DFT results

| Crystal | Case | Functional | Remark | Result |
|---|---|---|---|---|
| gas-phase dissociative electron attachment e⁻ + ZnEtI → ZnEt + I⁻ | - | PBE0-D3(BJ)//ωB97X-D3(BJ) | not checked against measurements | thermochemical threshold energy at 0 K 0.45 eV |
| In-Ga-Zn oxide (amorphous, 3:1:1 metal atomic ratio) | In atom (bonded to 5 O; 3.92 Å from the defect) at interstitial H (charge -1; as H on metal; nearest metals In at 1.9 Å, In at 2.1 Å, In at 2.9 Å, In at 3.2 Å and In at 3.7 Å) | DFT (r2SCAN) | such values missed their lab check, which had only other elements; a learned potential made the glass; usually not the lowest form at this charge; includes a lasting rearrangement of the glass | quadrupole coupling C_Q of ¹¹⁵In -167 MHz; field-gradient asymmetry η 0.83 |
| CaF2(111) slab | ligand transfer F* + BCl3 → Cl* + BFCl2, which hands Cl to a top Ca atom (originally bonded to 7 F), periodic surface cell, 1.52 nm² in area | RPBE//r²SCAN+rVV10 | not checked against measurements | adsorption energy before reaction (negative if bound) -0.15 eV; reaction energy (from the separated reactants to the separated products) -0.53 eV; reaction energy (from the separated reactants to the adsorbed products, before desorption) -0.30 eV; desorption energy of the gaseous product -0.23 eV |
| amorphous SiO2 surface bearing 4.1 OH groups per nm² | reaction O-H* + Zr(NMe2)4 → O-Zr(NMe2)3* + HNMe2 (Zr(NMe2)4 = tetrakis(dimethylamido)zirconium) at a full inhibitor layer of bis(dimethylamino)dimethylsilane (bound by SiMe2(NMe2)2 + H* → SiC4H12N* + C2H7N; 2.1 per nm²), supercell area 1.45 nm², p_gas = 10 Pa | transition-state theory on ωB97M-V//r²SCAN+rVV10 | not checked against measurements; one patch of a glass that a learned potential made; the slab has a lower form; with estimated vibrations | Arrhenius activation energy of the reaction from the adsorbed state (250 °C) 0.41 eV; log10 of the rate constant of the reaction from the adsorbed state in s⁻¹ (250 °C) 6.0; log10 of the reverse rate constant in s⁻¹ (250 °C) 1.7; log10 of the rate constant of desorption of the gaseous product in s⁻¹ (250 °C) 12.8; log10 of the reaction probability per collision (250 °C) -6.2 |
| hcp Ru(11-20) with one adsorbed Al atom per cell | 80 Å² surface cell | PBEsol + Boltzmann transport | the same calculation in r2SCAN missed its lab check | diffuseness 1 - p of electron scattering (share of drift momentum lost, 0 if specular) 0.704; added resistivity times thickness per surface of a thick film (averaged over current directions) 5.44 μΩ cm nm; added resistivity times thickness per surface of a thick film (current along [0001]) 2.77 μΩ cm nm; added resistivity times thickness per surface of a thick film (current along [1-100]) 8.13 μΩ cm nm; diffuse-scattering cross-section per defect 6.9 Å²; rise in resistivity times thickness over the clean surface's, scaled to one defect per nm² 0.54 μΩ cm nm |
| non-polar orthorhombic (Pbcn) HfO2 with Zr on 75% of the cation sites | stress-free, one quasi-random Zr24Hf8O64 cell | r²SCAN+rVV10 | - | mean Bader charge of Zr 2.70 e; mean Bader charge of Hf 2.74 e; mean Bader charge of O -1.36 e |
| P21/c monoclinic Hf0.5Zr0.5O2 with 6.25% Al and 6.25% Ga cation-site substitution and 3.12% compensating O-site vacancies | 0 GPa, Hf14Zr14Al2Ga2O62 quasirandom supercell, single configuration | HSE06 on r²SCAN+rVV10 geometries | not checked against measurements; the polar phase is strongly distorted | energy relative to the polar Pca21 phase -60.8 meV per formula unit |
| gas-phase reaction Al(C2H5)2(EtCp) → Al(C2H5)2(CH3) + cyclo[C(CH2)CHCHCHCH] | - | transition-state theory on ωB97M-V//PBE0-D3(BJ) with Lindemann falloff | this method missed its lab check on main-group rates; a bond opens before this saddle, over an unknown barrier | log10 of an upper bound on the rate constant in s⁻¹ (300 °C, in 100 Pa of N2) -5.6 |
| a-HfO2/a-InGa3Zn2O8 interface with a nearby oxygen vacancy | 2.6 Å into the amorphous InGa3Zn2O8 from interface 2, total charge +1, reaction: H in the O vacancy → the vacancy + H on a nearby anion | DFT (r2SCAN) | one path at one site in one model; not checked against measurements | forward barrier 1.48 eV |
| H/Ge(110) (H-capped everywhere but the reacting site) | band of the bend of GeH bonded to three Ge (4 modes per cell) at the reacting site after the step SiH3CH3(g) → SiH2CH3* + H* (at two bonded surface atoms (bare Ge and bare Ge)), computational cell 1.4 nm² in area | rev-vdW-DF2 | the product may have lower forms | harmonic wavenumber (intensity-weighted mean) 550 cm-1 |
| interstitial molecular H2 in amorphous indium zinc oxide (In:Zn = 2:1) | n-type limit with EF at the CBM, vs. H2 gas | hybrid DFT (HSE06) | a learned potential made the glass; not checked against measurements | standard deviation over sites beside voids of the formation energy (charge 0, where H2 splits as it settles) 0.24 eV; standard deviation over sites beside voids of the formation energy (charge 0, where H2 stays whole) 0.06 eV |
| rupture of the Si–Br bond of the post-halogen-etch silicon model cluster SiH(SiH3)2–Br by HF(aq) | microsolvated by 3 additional H2O, c(etchant) = 1 mol/L, direct path without an adduct | ωB97M-V/SMD//B3LYP-D4 | this method missed its lab check | Gibbs energy of the reactant complex relative to the separated reactants (25 °C) 29.6 kJ/mol; Gibbs energy of the product complex relative to the separated reactants (25 °C) -17.1 kJ/mol |